First-principles data

Q: What does r2SCAN+rVV10 with HSE06 band edges give for R-3m AgScO2(0001) on Pmc21 AlInN2(110) [wurtzite (10-10)], fit 2?
A: The valence offset (film less substrate) is 0.711 eV and the conduction offset (film less substrate) is 1.72 eV.